Simulation summary

single Cu atom adsorbed at the B step edge (triangular microfacet) of Al(111) by transition-state theory on RPBE with r2SCAN+rVV10's prefactor (remark: the same calculation in r2SCAN+rVV10 missed its lab check on barriers; only a scale, as the barrier is under 3 kT) => Γ_hop per path on the terrace at 25 °C 5.1e+11 s⁻¹, Γ_hop per path on the terrace at 100 °C 7.2e+11 s⁻¹, Γ_hop per path on the terrace at 250 °C 1.1e+12 s⁻¹, Γ_hop per path on the terrace at 400 °C 1.3e+12 s⁻¹
gaseous HfCp(NMe2)2, name: (cyclopentadienyl)bis(dimethylamido)hafnium by ωB97X-D3(BJ) => lowest integrated Hirshfeld spin density on a dimethylamido (NMe2) ligand 0.02, highest Hirshfeld spin population ρ_spin on a single NMe₂ ligand 0.03
Sn at the Σ5 (310)[001] symmetric tilt grain boundary in bcc Mo, substituting on the most open Mo site, one solute atom per 0.78 nm² by r²SCAN (remark: this method missed its lab check) => ΔE_seg (bulk Mo substitutional reference, negative = exothermic segregation) -0.65 eV
amorphous InZnO_x (In/Zn = 2/1), In atom (bonded to 5 O; 3.94 Å from the defect) at an O vacancy (charge +2; the missing O was bonded to 1 In and 3 Zn; nearest metals Zn at 2.0 Å, Zn at 2.0 Å, Zn at 2.3 Å, In at 2.7 Å and In at 3.3 Å) by LAK on r2SCAN geometries (remark: such values missed their lab check, which had only other elements; a learned potential made the glass) => ¹¹⁵In NMR quadrupolar coupling parameter C_Q -267 MHz
rutile germanium dioxide (P4₂/mnm), N(O), charge +2, spin 1/2, about C1 symmetry, nucleus: O with 3 Ge at 1.84 to 1.90 Å, 2.47 Å from the atom with the most spin by HSE06 (remark: this charge is never the stable one) => oxygen-17 hyperfine interaction tensor eigenvalue closest to zero 2.77 MHz, oxygen-17 hyperfine interaction tensor eigenvalue with the middle absolute value 3.48 MHz, largest-magnitude principal value of the ¹⁷O hyperfine tensor -5.01 MHz, core-polarization contribution to the ¹⁷O isotropic hyperfine coupling constant 2.09 MHz
gaseous H2NO, name: aminoxyl radical by binary-encounter-Bethe (BEB) theory on Hartree-Fock orbitals with an ωB97M-V threshold (remark: not checked against measurements) => electron-impact ionization rate constant (Maxwellian EEDF, Te = 2 eV) 6.8e-17 m³/s, electron-impact ionization rate constant (Maxwellian EEDF, Te = 3 eV) 5.7e-16 m³/s, electron-impact ionization rate constant (Maxwellian EEDF, Te = 5 eV) 3.9e-15 m³/s, electron-impact ionization rate constant (Maxwellian EEDF, Te = 10 eV) 2.2e-14 m³/s
beta-Si3N4 (P63/m), B on Si's site next to C on Si's site, charge +1, Cs symmetry, atom: the defect's C, with 3 N as neighbours by r²SCAN (remark: further local modes may be missing) => highest local vibrational mode (LVM) frequency with only this atom allowed to move 1092 cm-1, ν̃_E (intermediate-stiffness axis, all other atoms fixed) 1037 cm-1, lowest principal Einstein frequency of the atom with the rest of the lattice held fixed 677 cm-1
dissociation of adsorbed CHOH into adsorbed HCO and H on the Ni/Si-terminated NiSi(111) surface by harmonic transition-state theory on r2SCAN+rVV10//rev-vdW-DF2 (remark: the same calculation in rev-vdW-DF2 missed its lab check on barriers) => log10 of the rate constant of the forward reaction in s⁻¹ at 200 °C 9.0, log10 of the rate constant of the forward reaction in s⁻¹ at 300 °C 9.7, log10 of the rate constant of the forward reaction in s⁻¹ at 400 °C 10.2, log10 of the reverse rate constant in s⁻¹ at 300 °C, per site at unit coverages -2.3
organosilicate glass (SiCOH) with 25% of its bridges as Si-CH₂-Si (Si₃₂C₁₆O₄₈H₃₂ model), reaction Si-C + HF → Si-F + H-C of one molecule with one Si-C bond, one typical bond, r = 1.86 Å, θ(Si–C–X) = 108°/110°/118°, nearest neighbors of attacked Si: 2 O and 2 C, of leaving C: 2 H and 2 Si by rev-vdW-DF2 on r2SCAN+rVV10 geometries (remark: the same calculation in r2SCAN+rVV10 missed its lab check on reaction energies; the glass is a bond-switching model) => energy of the product minus that of the free molecule plus the empty glass -0.73 eV
H-occupied O vacancy in amorphous In-Ga oxide with In:Ga = 1:5, q = +1, H–Ga = 1.64 and 1.79 Å, nearest O at 2.49 Å from H by r²SCAN (remark: a learned potential made the glass; this method's wavenumbers just missed their lab check) => highest hydrogen mode frequency, harmonic 1738 cm-1, Bader charge of the hydrogen atom -0.44 e
reaction TaF₂(OH)(g) + e⁻ → TaF(OH)⁺(g) + F⁻(g) + e⁻ by PBE0-D3(BJ)//ωB97X-D3(BJ) (remark: not checked against measurements) => thermochemical threshold at 0 K 10.52 eV
O vacancy in the near-interface region of amorphous HfO₂ on a single MoS₂ layer, interface 1, depth 5.2 Å into a-HfO₂, 4 hafnium neighbors by r2SCAN+rVV10 (remark: one site in one model; shallow levels aren't counted; a nearby site is lower; a lower state of another sort isn't counted; a lower structure may be missing) => most stable charge state from VBM to CBM of ML MoS₂ 2 e
interstitial Pd in amorphous TiN, relaxed from the largest voids, site-averaged by RPBE on r2SCAN geometries (remark: not checked against measurements; a learned potential made the glass; the glass settled further at some sites) => heat of solution relative to bulk Pd 0.21 eV
aqueous-phase hydrolysis of the Si-N linkage by water in the Si(OH)₃-NHBH₂ cluster representing SiBN, direct mechanism in pure water, no adduct, 3 extra explicit H2O, alternative to the lowest-energy path found by ωB97M-V/C-PCM//B3LYP-D4 (remark: this method missed its lab check; ωB97M-V's Si-N barriers are far below those from measured etch rates) => activation free energy at 25 °C (largest rise from the reactants or any earlier minimum) 124.1 kJ mol⁻¹
silicon-rich hydrogenated amorphous silicon nitride (SiN:H) with 13% H (modelled as Si52N56H16), reaction Si-Si + H2O → Si-OH + H-Si of one molecule with one Si-Si bond, at one 2.26 Å bond picked for a low transition state, with the attacked Si bonded to 3 N and 1 Si, and the leaving Si to 3 N and 1 Si at angles of 96°, 109° and 122° to the bond by PBE0-D3(BJ) on r2SCAN+rVV10 geometries (remark: barely checked against measurements; the glass is a bond-switching model; probably about 0.2 eV too low, to judge by coupled cluster on molecules; the highest of 2 saddles) => energy of the transition state with respect to the separated reactants (free molecule and glass) 0.97 eV, activation energy relative to the molecule's lowest-energy state next to the bond 1.53 eV
rupture of the silicon–oxygen bond of the low-k organosilicate model compound Si(OSiH₃)₂(CH₃)-OSiH₃ by the OH⁻ anion in an aqueous medium, explicit solvation by 3 further H2O, 1 mol dm⁻³ etchant, by an associative mechanism by PBE0-D3(BJ)/SMD//B3LYP-D4 (remark: this method missed its lab check) => activation free energy at 25 °C (largest rise from the reactants or any earlier minimum) 65.1 kJ mol⁻¹, log₁₀(k_TST/s⁻¹) per bond (25 °C, [etchant] = 1 M) 1.4
(Ca, Hf)-codoped w-AlN with Ca on 4.17% and Hf on 4.17% of cation sites, 0 GPa, Al₄₄Ca₂Hf₂N₄₈ quasirandom supercell, single configuration by r²SCAN (remark: not checked against measurements) => a-axis length 3.157 Å, lattice constant c 5.014 Å
hydrogenated amorphous silicon carbonitride (SiCN:H) with 39% H (modelled as Si36N22C28H54), one NH3 molecule, at one cell's lowest site, centred 2 Å from the nearest atom of the undisturbed glass, closest contact N to H 1.91 Å, at rest by r2SCAN+rVV10 (remark: the glass is a bond-switching model) => 7th highest harmonic eigenfrequency of the guest with the glass immobilised 460 cm-1, 8th highest harmonic eigenfrequency of the guest with the glass immobilised 400 cm-1, 9th highest harmonic eigenfrequency of the guest with the glass immobilised 280 cm-1, 10th highest harmonic eigenfrequency of the guest with the glass immobilised 200 cm-1, 11th highest harmonic eigenfrequency of the guest with the glass immobilised 150 cm-1, 12th highest harmonic eigenfrequency of the guest with the glass immobilised 110 cm-1
amorphous WO3 with 4.1 OH per nm² (a model of tungsten's native oxide), reaction Hf(NMe2)4 → HfC8H24N4(H2)* (in which the surface's O-H bond parts, with what it took from the surface in brackets; Hf(NMe2)4 = tetrakis(dimethylamido)hafnium), 1.46 nm² cell by rev-vdW-DF2//r2SCAN+rVV10 (remark: not checked against measurements; one patch of a glass that a learned potential made) => energy change of reaction from isolated reactants to adsorbed products -3.10 eV
reaction TiF(OH)₃(g) → Ti(OH)₃(g) + F(g) by CCSD(T)//ωB97X-D3(BJ) (remark: not checked against measurements) => bond dissociation energy at 0 K 5.84 eV
TaN (P-62m), Cl trapped at a vacancy of Ta, the lowest of the inequivalent Ta sites, Cl next to 1 Ta and 6 N, including the vacancy's formation, Cl taken from Cl2 gas, removed Ta referred to the pure element by r2SCAN+rVV10 on rescaled r2SCAN geometries (remark: not checked against measurements) => E_sol (no ZPE) 6.07 eV, ZPE-corrected solution energy (ZPE from r2SCAN) 6.10 eV
H_O (one H on an O site) in amorphous In-Ga-Zn oxide with In:Ga:Zn = 1:1:2, q = +1, H–Ga = 1.70 and 1.76 Å, nearest O at 2.60 Å from H by r²SCAN (remark: a learned potential made the glass; this method's wavenumbers just missed their lab check) => highest hydrogen mode frequency, harmonic 1549 cm-1, Bader charge of the hydrogen atom -0.46 e
monoclinic HfO2 (P21/c), interstitial Ni, with the pure elements as reservoirs by r2SCAN with HSE06 band edges (remark: a lower state may be missing; not checked against measurements) => ΔHf (EF = E_VBM + Eg/2) 2.12 eV, q minimizing the formation energy E_f(q) at EF = Eg/2 above the VBM 1 e
Cr(CO)6 adsorbed on bare Si(100), with buckled dimers (p(2×2)), coverage 0.85 per nm², intact by rev-vdW-DF2//r2SCAN+rVV10 (remark: the same calculation in r2SCAN+rVV10 missed its lab check) => E_ads (negative for stable adsorption) -0.54 eV